Computed values

HSE06 predicts that Al on Hf's site next to interstitial Li in monoclinic HfO2 [P21/c] (charge +1, spin 1/2, about C1 symmetry, nucleus: Hf with 7 O at 2.06 to 2.21 Å, 3.19 Å from the atom with the most spin) (remark: the isotropic part lacks core polarization) has a ¹⁷⁷Hf principal hyperfine coupling constant (smallest in magnitude) of -7.72 MHz, an intermediate-magnitude principal value of the ¹⁷⁷Hf hyperfine tensor of -8.01 MHz and a ¹⁷⁷Hf principal hyperfine coupling constant (largest in magnitude) of -9.05 MHz. HSE06 gives the scandium–lanthanum complex (Sc_Hf–La_Zr) in HfZrO4 [Pc] (polar orthorhombic phase, Hf and Zr in alternate (001) planes, charge -1, spin 1/2, about C1 symmetry, nucleus: Hf with 7 O at 2.03 to 2.26 Å, 3.98 Å from the atom with the most spin) (remark: this charge is never the stable one; the isotropic part lacks core polarization) a ¹⁷⁷Hf principal hyperfine coupling constant (smallest in magnitude) of 10.2 MHz, an intermediate-magnitude principal value of the ¹⁷⁷Hf hyperfine tensor of 10.4 MHz and a ¹⁷⁷Hf principal hyperfine coupling constant (largest in magnitude) of 22.9 MHz.